First-principles data

crystal  functional  remark  result
hexagonal BN (0001) on a hexagonal Sr3GaN3 (0001) substrate  r2SCAN+rVV10  -  work per unit area to separate the interface into two free surfaces 0.368 J/m^2; shortest distance across the interface 3.29 Å; interface dipole -0.407 eV
cubic ThN (111) on an orthorhombic Cu2HgSiS4 (010) substrate  r2SCAN+rVV10  this method failed a lab check: work of separation  work per unit area to separate the interface into two free surfaces 2.73 J/m^2
cubic CuI (110) on a tetragonal CuBS2 (110) substrate  r2SCAN+rVV10  -  work per unit area to separate the interface into two free surfaces 0.176 J/m^2; shortest distance across the interface 2.36 Å; interface dipole 0.491 eV
Fd-3m ZrMo2(100) on Fm-3m La(100)  r2SCAN+rVV10  -  work per unit area to separate the interface into two free surfaces 3.01 J/m^2; shortest distance across the interface 2.56 Å; contact potential difference Φ(ZrMo2) − Φ(La) 0.913 eV